Computed values

| Formula | Space group | System | Theory | Remark | Result |
|---|---|---|---|---|---|
| TaNbMo2Al12 | Pmmm | - | DFT-PBEsol | - | electronic density of states near the Fermi level (within about 0.4 eV) 0.406 states/eV per atom |
| (010)-oriented Co3Al4 surface | Cm | 4.1 Å film | DFT (LDA) | - | work function φ 4.20 eV |
| SnGeBi4Te8 | C2/m | freestanding sheet, 1 layer | rVV10 | - | ionisation energy 5.17 eV |
| RbKNiF6 | F-43m | - | DFT-PBE | - | calculated band gap E_g 1.84 eV |
| ZrTa4C5 | R-3m | W substituting for Ta (site 2 of 2), 8.33% W | DFT-PBE | - | cell parameter a 3.191 angstrom; c 39.11 angstrom; average bond length at the dopant site (6 nearest neighbors) 2.238 angstrom; change in average atomic volume -0.417 % |
| AlCu | P4/mmm | - | DFT-r2SCAN | - | cell parameter a 2.839 angstrom; c 3.223 angstrom |
| CoNiB | Fmmm | - | SevenNet-0 (machine-learned potential) | without LO-TO splitting | highest-frequency Γ mode without LO–TO splitting 501 cm-1 |
| Pt4Ni4Ge3Si5 | Pm | - | rev-vdW-DF2 | - | electronic density of states near the Fermi level (within about 0.4 eV) 0.281 states/eV per atom |
| delta-tungsten mononitride | - | - | WC | - | electronic density of states near the Fermi level (within about 0.2 eV) 0.517 states/eV per atom; average band velocity magnitude at E_F 7.010 10⁵ m/s |
| Na4Ag4SeSTe2 | I4mm | - | PET-MAD-S 1.6 (machine-learned potential) | - | V/N 23.2 Å³ per atom |
| bismuth orthoarsenate | P2_1/c | neutral interstitial H atom (H_i), 24-atom cell | DFT-r2SCAN | - | maximum host-atom displacement 0.540 angstrom |
| (101)-oriented RuNi surface | P4/mmm | 10.6 Å film | DFT-PBEsol | - | electronic density of states near the Fermi level (within about 0.2 eV) 1.540 states/eV per atom |
| β-AgMgSb | - | neutral antisite Ag on the Sb sublattice (AgSb), 24-atom cell, from the pure elements | PET-OMAD-S (machine-learned potential) | - | energy of formation 0.60 eV |
| (010)-oriented ordered CdSe0.2Te0.8 surface | R3m | 6.9 Å film | DFT-PBE | - | surface formation energy 0.22 J/m^2 |
| (001)-oriented CrB-type HfNi surface | - | 10.2 Å film | SevenNet-0 (machine-learned potential) | - | surface formation energy 1.80 J/m^2 |
| NaLi3Cu4O4 | Imm2 | - | HSE06+D4 | - | calculated band gap E_g 2.33 eV |